Calculated properties

Cr₄Ru (I4/m) by r2SCAN+SOC → magnetic anisotropy constant -2.16 MJ/m³, magnetic anisotropy energy -0.22 meV per magnetic atom
La₂Co₂Sn (C2/c) by r2SCAN+SOC → magnetic anisotropy constant 0.40 MJ/m³, magnetic anisotropy energy 0.14 meV per magnetic atom
FeNi₈Si₂ (Immm) by r2SCAN+SOC → magnetic anisotropy constant 0.020 MJ/m³, magnetic anisotropy energy 0.015 meV per magnetic atom
Mg₃MnPd₄ (P4/mmm) by r2SCAN+SOC → magnetic anisotropy constant 0.13 MJ/m³, magnetic anisotropy energy 0.10 meV per magnetic atom
CrCo5Ga4 (P4/mmm) by r2SCAN+SOC → magnetic anisotropy constant 0.19 MJ/m³, magnetic anisotropy energy 0.034 meV per magnetic atom, magnetic anisotropy field 1.1 T, magnetic hardness parameter 1.18, bound on the energy product 34 kJ/m³
HfMn₂Ge₂ (I4/mmm) by r2SCAN+SOC → magnetic anisotropy constant 0.77 MJ/m³, magnetic anisotropy energy 0.18 meV per magnetic atom, magnetic anisotropy field 2.6 T, magnetic hardness parameter 1.31, bound on the energy product 112 kJ/m³
MnCo₅ (C2/m) by r2SCAN+SOC → magnetic anisotropy constant 0.62 MJ/m³, magnetic anisotropy energy 0.044 meV per magnetic atom, magnetic anisotropy field 0.71 T, magnetic hardness parameter 0.40, bound on the energy product 842 kJ/m³
LuMnPO (Pmc2₁) by r2SCAN+SOC → magnetic anisotropy constant 0.11 MJ/m³, magnetic anisotropy energy 0.049 meV per magnetic atom
La₂Mn₂Ni₁₅ (R-3m) by r2SCAN+SOC → magnetic anisotropy constant 0.39 MJ/m³, magnetic anisotropy energy 0.036 meV per magnetic atom, magnetic anisotropy field 1.4 T, magnetic hardness parameter 1.01, bound on the energy product 96 kJ/m³
ZrMnAl (Amm2) by r2SCAN+SOC → magnetic anisotropy constant 0.0050 MJ/m³, magnetic anisotropy energy 0.0016 meV per magnetic atom
Co₃Ru (P6₃/mmc) by r2SCAN+SOC → magnetic anisotropy constant -0.77 MJ/m³, magnetic anisotropy energy -0.056 meV per magnetic atom
ordered Hf₀.₅Ti₀.₅Au₂ (P4/mmm) by r2SCAN+SOC → magnetic anisotropy constant 0.52 MJ/m³, magnetic anisotropy energy 0.35 meV per magnetic atom
Fe₃Pd₁₃ (Amm2) by r2SCAN+SOC → magnetic anisotropy constant 0.17 MJ/m³, magnetic anisotropy energy 0.082 meV per magnetic atom, magnetic anisotropy field 0.59 T, magnetic hardness parameter 0.64, bound on the energy product 102 kJ/m³
Cr2As (P-62m) by r2SCAN+SOC → magnetic anisotropy constant 0.53 MJ/m³, magnetic anisotropy energy 0.076 meV per magnetic atom, magnetic anisotropy field 6.3 T, magnetic hardness parameter 3.85, bound on the energy product 9 kJ/m³
La₃MgCo₈ (R3m) by r2SCAN+SOC → magnetic anisotropy constant 0.96 MJ/m³, magnetic anisotropy energy 0.14 meV per magnetic atom
V₂Mn₃Ga (Cmmm) by r2SCAN+SOC → magnetic anisotropy constant 0.013 MJ/m³, magnetic anisotropy energy 0.0013 meV per magnetic atom
Sc₆FeS₂ (P-62m) by r2SCAN+SOC → magnetic anisotropy constant -0.14 MJ/m³, magnetic anisotropy energy -0.14 meV per magnetic atom
FePd₈ (I4/mmm) by r2SCAN+SOC → magnetic anisotropy constant 0.13 MJ/m³, magnetic anisotropy energy 0.11 meV per magnetic atom, magnetic anisotropy field 0.61 T, magnetic hardness parameter 0.75, bound on the energy product 60 kJ/m³
FeAl (Cmmm) by r2SCAN+SOC → magnetic anisotropy constant 0.31 MJ/m³, magnetic anisotropy energy 0.049 meV per magnetic atom
Y3Ni7Pd2 (R-3m) by r2SCAN+SOC → magnetic anisotropy constant -0.068 MJ/m³, magnetic anisotropy energy -0.011 meV per magnetic atom
Ni3Cu (Pnma) by r2SCAN+SOC → magnetic anisotropy constant 0.13 MJ/m³, magnetic anisotropy energy 0.012 meV per magnetic atom, magnetic anisotropy field 0.62 T, magnetic hardness parameter 0.75, bound on the energy product 59 kJ/m³
CrCo₃ (I4/mmm) by r2SCAN+SOC → magnetic anisotropy constant -0.16 MJ/m³, magnetic anisotropy energy -0.011 meV per magnetic atom
TiFeRhPt (I-4m2) by r2SCAN+SOC → magnetic anisotropy constant -0.081 MJ/m³, magnetic anisotropy energy -0.029 meV per magnetic atom
V₂NiPt₆ (Fmmm) by r2SCAN+SOC → magnetic anisotropy constant 3.51 MJ/m³, magnetic anisotropy energy 1.4 meV per magnetic atom, magnetic anisotropy field 32 T, magnetic hardness parameter 7.72, bound on the energy product 15 kJ/m³